reaction WO2Cl2(g) + 3/11 chd(g) → W(s) + 3/11 CO2(g) + 15/11 CO(g) + 2 HCl(g) + 1/11 H2O(g), chd: 1,3-cyclohexadiene by RPBE//rev-vdW-DF2 (remark: this method missed its lab check, putting depositions too far uphill) => electronic contribution to the reaction energy 3.27 eV, Δ$_{r}$G at 200 °C, p$_{i}$ = 1 bar for every gas 1.40 eV, Δ$_{r}$G at 300 °C, p$_{i}$ = 1 bar for every gas 1.06 eV, Δ$_{r}$G at 400 °C, p$_{i}$ = 1 bar for every gas 0.72 eV
reaction 5 MoF5(g) + 34/3 SiH3CH3(g) → Mo5Si3(s) + 25/3 SiF3CH3(g) + 31/2 H2(g) + 3 CH4(g) by rev-vdW-DF2 (remark: this method missed its lab check, putting depositions too far uphill) => electronic contribution to the reaction energy -35.51 eV, Δ$_{r}$G at 200 °C, p$_{i}$ = 1 bar for every gas -39.47 eV, Δ$_{r}$G at 300 °C, p$_{i}$ = 1 bar for every gas -40.24 eV, Δ$_{r}$G at 400 °C, p$_{i}$ = 1 bar for every gas -41.05 eV
reaction TiCpCl3(g) + 7/2 SiHCl3(g) + 6 H2(g) → TiSi2(s) + 3/2 SiCl2(g) + 5/2 C2H4(g) + 21/2 HCl(g) by rev-vdW-DF2 (remark: this method missed its lab check, putting depositions too far uphill) => electronic contribution to the reaction energy 10.83 eV, Δ$_{r}$G at 200 °C, p$_{i}$ = 1 bar for every gas 7.82 eV, Δ$_{r}$G at 300 °C, p$_{i}$ = 1 bar for every gas 7.15 eV, Δ$_{r}$G at 400 °C, p$_{i}$ = 1 bar for every gas 6.50 eV
reaction Ti(CH3CH(CH3)O)4(g) + (CH3)2NNH2(g) → TiN(s) + 3 CH3C(CH3)O(g) + CH3CH2CH3(g) + HN(CH3)2(g) + 1/2 H2(g) + H2O(g) by rev-vdW-DF2 (remark: this method missed its lab check, putting depositions too far uphill) => electronic contribution to the reaction energy 1.22 eV, Δ$_{r}$G at 200 °C, p$_{i}$ = 1 bar for every gas -2.67 eV, Δ$_{r}$G at 300 °C, p$_{i}$ = 1 bar for every gas -3.38 eV, Δ$_{r}$G at 400 °C, p$_{i}$ = 1 bar for every gas -4.09 eV
reaction Ir(hfac)(CO)2(g) + 7 H2O(g) → Ir(s) + CF3CHO(g) + 5 CO2(g) + 11/2 H2(g) + 3 HF(g), hfac: hexafluoroacetylacetonate by rev-vdW-DF2 (remark: this method missed its lab check, putting depositions too far uphill) => electronic contribution to the reaction energy 0.55 eV, Δ$_{r}$G at 200 °C, p$_{i}$ = 1 bar for every gas -4.48 eV, Δ$_{r}$G at 300 °C, p$_{i}$ = 1 bar for every gas -5.29 eV, Δ$_{r}$G at 400 °C, p$_{i}$ = 1 bar for every gas -6.11 eV
reaction Ru(acac)2(CO)2(g) + 4 Al(CH3)2Cl(g) + 2 H2(g) → RuAl2(s) + 2 Al(CH3)Cl2(g) + CH3CCC(CH3)O(g) + CH3CHO(g) + CH3CCH(g) + 2 CO(g) + 6 CH3(g) + 2 H2O(g), acac: acetylacetonate by RPBE//rev-vdW-DF2 (remark: this method missed its lab check, putting depositions too far uphill) => electronic contribution to the reaction energy 12.86 eV, Δ$_{r}$G at 200 °C, p$_{i}$ = 1 bar for every gas 6.34 eV, Δ$_{r}$G at 300 °C, p$_{i}$ = 1 bar for every gas 5.11 eV, Δ$_{r}$G at 400 °C, p$_{i}$ = 1 bar for every gas 3.90 eV
reaction ZrCp2Cl2(g) + 17/2 SiH2Cl2(g) → ZrSi2(s) + 13/2 SiCl2(g) + 5 C2H4(g) + 1/2 H2(g) + 6 HCl(g) by RPBE//rev-vdW-DF2 (remark: this method missed its lab check, putting depositions too far uphill) => electronic contribution to the reaction energy 13.52 eV, Δ$_{r}$G at 200 °C, p$_{i}$ = 1 bar for every gas 7.26 eV, Δ$_{r}$G at 300 °C, p$_{i}$ = 1 bar for every gas 5.95 eV, Δ$_{r}$G at 400 °C, p$_{i}$ = 1 bar for every gas 4.66 eV
reaction 4 Al(CH3CH(CH2)CH3)3(g) + Cu(acac)2(g) → CuAl2(s) + 2 Al(CH3CH(CH2)CH3)2(acac)(g) + 4 CH3CH(CH3)CH3(g) + 4 CH3C(CH2)CH3(g), acac: acetylacetonate by rev-vdW-DF2 (remark: this method missed its lab check, putting depositions too far uphill) => electronic contribution to the reaction energy -5.74 eV, Δ$_{r}$G at 200 °C, p$_{i}$ = 1 bar for every gas -9.30 eV, Δ$_{r}$G at 300 °C, p$_{i}$ = 1 bar for every gas -10.00 eV, Δ$_{r}$G at 400 °C, p$_{i}$ = 1 bar for every gas -10.69 eV